DFT results

Within DFT-PBEsol, ZrTi2VC4 in C2/m is found to have a DOS near EF (about ±0.2 eV) of 0.284 states/eV per atom.

As measured, TaRh (phase not stated) has a band gap of 0 eV (a metal, no gap). Within PBEsol+DMFT, TaRh in R-3m, No. 166 is found to have a calculated Eg of 0.00 eV.

Within DFT-PBEsol, ordered In0.5Sc0.5N in P-3m1, No. 164 is found to have an elastic stiffness constant C33 of 238.6 GPa, an elastic stiffness constant C44 of 99.25 GPa, a VRH Poisson's ratio of 0.326, a speed of sound (longitudinal, polycrystalline) of 6.508 km s⁻¹, an isotropic aggregate VS of 3.307 km s⁻¹ and a θD from the mean sound velocity of 459.0 K.

NaAlSe2 in I-42d, No. 122 was studied in PET-OMat-S+D3(BJ) (machine-learned potential) (remark: doubtful: it relaxed to a cell whose proportions differ from the given one's by over 8%), where its min. optical phonon freq. at Γ (imag. as negative) equals 56.60 cm⁻¹.

A two-dimensional structure of Au3Ga3Se4Te2 was studied in DFT (LDA) (remark: doubtful: it includes the strain energy of another functional's geometry), where its formation enthalpy equals -0.12 eV/atom.

Rh5Au in P4/mmm, No. 123 (cell parameters taken from Rh5Ni) was studied in r2SCAN-L, where its DOS near EF (about ±0.2 eV) equals 1.199 states/eV per atom.

Within B1WC, V2CoIrSi2 in P-4m2 (+1% uniaxial strain along [110]) is found to have a calculated Eg^dir of 1.276 eV.

VRh in Cmmm, No. 65 (-2.25% uniaxial strain parallel to [010]) was studied in DFT (LDA), where its DOS near EF (about ±0.2 eV) equals 0.857 states/eV per atom and its mean carrier speed at the Fermi energy equals 2.636 10⁵ m/s.

Within DFT-r2SCAN, Rh4PdNi in Amm2, No. 38 (cell parameters taken from Co4PdNi) is found to have a DOS near EF (about ±0.2 eV) of 1.466 states/eV per atom.

Measurements on unstrained BaO (NaCl type, Fm-3m) find a smallest direct gap of 3.98 eV (single crystal, 2 K, direct gap at X point). Within DFT-HSE06, NiAs-type BaO in P63/mmc, No. 194 (ε_biax = -1.6% in the (11-20) plane) is found to have a calculated Eg^dir of 3.833 eV, a median energy of optical transitions of 9.628 eV, an elastic strain energy of 4.716 meV atom⁻¹ and an average in-plane normal stress (+ tensile, − compressive) of -2.209 GPa.

WAlO4 in C2/m, No. 12 (ε_biax = +1.2% in the (001) plane) was studied in DFT-r2SCAN, where its elastic strain energy equals 3.646 meV atom⁻¹ and its average in-plane normal stress (+ tensile, − compressive) equals 5.112 GPa.

Within r2SCAN+D3(BJ), Ti2F3Br3 in Amm2, No. 38 is found to have a volume of 23.0 Å³ per atom.

Within SevenNet-0 (machine-learned potential), MnFe2Pt2Pd5 in P4mm, No. 99 (ε_biax = -1.6% in the (001) plane) is found to have an elastic strain energy of 2.445 meV atom⁻¹ and an average in-plane normal stress (+ tensile, − compressive) of -1.866 GPa.

CuAsO4 in C2/m, No. 12 was studied in r2SCAN+D3(BJ) (remark: doubtful), where its average electron effective mass equals 5.09 mₑ.

Sr3Ga3Si2SbO14 in P321, No. 150 was studied in SevenNet-0 (machine-learned potential), where its min. optical phonon freq. at Γ (imag. as negative) equals 64.36 cm⁻¹.

CdCu7O8 in P3m1, No. 156 was studied in DFT-PBEsol, where its volume equals 11.6 Å³ per atom.